Computed values

formula; space group; case; functional; surface energy [J/m2]
(0001) Mo3InSe3 surface; P63/m, no. 176; slab thickness = 9.0 Å; MACE-MPA-0 (machine-learned potential); 0.75